DFT results

crystal  space group  case  theory  remark  result  expt.
tetragonal Cr₂Pt₄NiPd  I4/mmm, No. 139  -  SevenNet-l3i5 (machine-learned potential)  -  transverse sound velocity vt of the polycrystalline aggregate 2.401 km s⁻¹; Debye temperature ΘD from the average sound velocity 329.3 K  -
monoclinic aluminum tantalate  C2/m, No. 12  -  DFT (PBEsol)  -  ΔEf -3.00 eV per atom  -
monoclinic GaAl₃As₂PSb  Pm, No. 6  biaxially strained by +0.5% in the (001) plane  M11  -  calculated minimum direct energy gap 4.979 eV  -
rhombohedral Li₄HgSb₂  R3̄m, No. 166  -  r2SCAN meta-GGA  -  theoretical density 4.319 g cm⁻³; average nearest-neighbor distance 2.773 angstrom; unit-cell parameter a 4.837 angstrom; lattice constant c 26.86 angstrom; mean radius of the first coordination shell around the lithium site 3.132 angstrom  -
orthorhombic NbCo₂B₄  Immm, No. 71  -  HSE06 hybrid DFT  -  electronic density of states near the Fermi level (within about 0.2 eV) 0.187 states/eV per atom  -
tetragonal Cu₃Al  I4/mmm, No. 139  -  DFT (PBEsol)  -  ρ(300 K) 4.5 μΩ cm  -
Na2ZrO3  C2/c  -  r2SCAN meta-GGA  -  volume 14.9 Å^3/atom  -
monoclinic Li₂CaI₄  C2/m, No. 12  -  r²SCAN+D3(BJ)-ATM  -  static dielectric constant ε0 5.8  -
cubic NbRu₂In  Fm3̄m, No. 225  same cell size and shape as HfRu₂In  HSE06 hybrid DFT  doubtful  calculated minimum direct energy gap 0.621 eV  -
hexagonal ScAuSn  P6₃mc, No. 186  -  optPBE-vdW  -  electronic density of states near the Fermi level (within about 0.2 eV) 0.258 states/eV per atom  -
orthorhombic TaNbCo  Fmmm, No. 69  -  r²SCAN+rVV10  -  volume 15.2 Å^3/atom  -
rhombohedral Sr₇CaP₄  R3m, No. 160  -  DFT (PBEsol)  -  ΔEf -0.86 eV per atom  -
Ga3PSb2  P3m1  -  PET-OMat-S (machine-learned potential)  -  volume 26.9 Å^3/atom  -
tetragonal CuNiP  P4/nmm, No. 129  -  DFT (PBEsol)  -  single-crystal elastic constant C33 318.7 GPa; single-crystal elastic constant C44 7.47 GPa; isotropically averaged Drude plasma energy 5.695 eV; basal-plane Drude plasma energy ħω_p 5.861 eV; c-axis unscreened plasma energy 5.347 eV; ρ0λ averaged over transport directions 7.644 10⁻¹⁶ Ω m²  -
tetragonal ZnAl₂GeN₄  I4̄2m, No. 121  -  RPA@r²SCAN  -  ΔEf -0.96 eV per atom  -
aluminum antimonide  -  uniaxial [111] strain of -1%  GLLB-SC  -  calculated bandgap energy 1.94 eV  unstrained AlSb (zincblende, F-43m): band gap = 1.58 eV (300 K)
rhombohedral SiGe₃  R3m, No. 160  biaxially strained by +1.5% in the (0001) plane  r²SCAN+rVV10  -  ΔE vs. the undeformed cell 5.866 meV/atom; average of the two in-plane principal stresses (tension taken as positive) 2.784 GPa  -
rhombohedral NaPSe₂  R3̄m, No. 166  -  DFT-LDA  -  electron band mass 0.15 m_e  -
monoclinic MnFeNi₁₀  C2/m, No. 12  -  HSEsol  -  electronic density of states near the Fermi level (within about 0.4 eV) 0.255 states/eV per atom; spin polarization near the Fermi level -12.52 %; largest on-site spin moment 3.911 Bohr magnetons  -
rhombohedral Al₅N₂P₃  R3m, No. 160  uniaxial [112̄0] strain of -1.6%  HSE06 hybrid DFT  -  calculated bandgap energy 0.43 eV  -
B2 iron monosilicide  -  (110) biaxial strain, ε∥ = +2%, ε⊥ = 0  r2SCAN meta-GGA  -  average nearest-neighbor distance 2.377 angstrom; shortest Fe–X distance (X in the first shell) 2.377 angstrom; longest Fe bond length in the first coordination shell 2.408 angstrom  -
monoclinic Ga₂SeSTe  Cc, No. 9  -  r²SCAN+D3(BJ)  doubtful: it includes the strain energy of another functional's geometry  ΔEf -0.68 eV per atom  -
tetragonal Ti₂WRh  P4/mmm, No. 123  -  vdW-DF-cx  -  volume 15.0 Å^3/atom  -
triclinic LuMoO₄Br  P1̄, No. 2  uniaxial [001] strain of -0.8%  PET-OMAD-S (machine-learned potential)  -  volume 17.4 Å^3/atom  -
orthorhombic barium orthoplumbate  Pbam, No. 55  -  HSE12  without LO-TO splitting  highest Γ-point phonon frequency 551 cm-1  -
orthorhombic GaAl₃N₄  Amm2, No. 38  biaxially strained by -1.5% in the (001) plane  DFT (PBEsol)  -  ΔE vs. the undeformed cell 4.300 meV/atom; average of the two in-plane principal stresses (tension taken as positive) -4.294 GPa  -
tetragonal NbTiC  P4/nmm, No. 129  -  optB86b-vdW  -  electronic density of states near the Fermi level (within about 0.2 eV) 0.751 states/eV per atom  -
orthorhombic CrCo₂  Fmmm, No. 69  -  PBEsol+DMFT  -  calculated bandgap energy 0.00 eV  -
trigonal Al₄AsP₃  P3m1, No. 156  -  PET-OMAD-S (machine-learned potential)  without LO-TO splitting  highest Γ-point phonon frequency 443 cm-1  -
chalcopyrite-type zinc tin antimonide  -  uniaxially strained by -3% along [110], zero transverse strain  PET-MAD-S 1.6+D3(BJ) (machine-learned potential)  -  lowest zone-center optical phonon frequency (negative if imaginary) 52.02 cm-1  -
cubic MgLu₃O  Pm3̄m, No. 221  -  MACE-MPA-0 (machine-learned potential)  -  polycrystalline longitudinal elastic wave velocity vl 3.866 km s⁻¹; transverse sound velocity vt of the polycrystalline aggregate 2.067 km s⁻¹; Debye temperature ΘD from the average sound velocity 247.2 K  -
orthorhombic Mn₂Al₃In  Fmmm, No. 69  -  DFT (PBEsol)  -  electronic density of states near the Fermi level (within about 0.4 eV) 0.597 states/eV per atom; spin polarization near the Fermi level -13.51 %; Voigt–Reuss–Hill shear modulus 71.57 GPa; VRH Young's modulus 174.7 GPa; maximum zone-centre phonon frequency ω_max of the modelled cell 386.8 cm-1; largest on-site spin moment 1.460 Bohr magnetons  -